Bi2GaAsTe6(0001) surface (R-3) by r2SCAN+rVV10 → surface energy σ 0.15 J/m²
Na8CaPd(0 1 0) surface (Cmcm) by r2SCAN meta-GGA → surface energy σ 0.23 J/m²
BeSiP2(1 1 0) surface (Pca21) by r2SCAN meta-GGA → surface energy σ 1.13 J/m²
BaPbLa2Ga2O8 (P21), (10-1) surface by r2SCAN meta-GGA → surface energy σ 0.89 J/m²
BaO3(0 3 1) surface (Aea2) by r2SCAN meta-GGA (remark: may be polar) → surface energy σ 0.69 J/m²
Sn3S4 (C2/m), (201) surface by r2SCAN+rVV10 → surface energy σ 0.22 J/m²
AgTaSi2O7(0 0 1) surface (P4bm) by r2SCAN meta-GGA → surface energy σ 0.66 J/m²
Sc8Hf3TaN12 (C2), (101) surface by r2SCAN meta-GGA → surface energy σ 1.52 J/m²
ScZn3(2 2 1) surface (Pm-3m) by r2SCAN meta-GGA → surface energy σ 1.14 J/m²
Rb3BSe3(11-22) surface (P63/m) by r2SCAN meta-GGA → surface energy σ 0.20 J/m²
Lu5Zr3Co16(1 0 0) surface (P-43m) by r2SCAN meta-GGA → surface energy σ 2.02 J/m²
Mg5In2Ga(0 0 1) surface (I4/mcm) by r2SCAN meta-GGA → surface energy σ 0.59 J/m²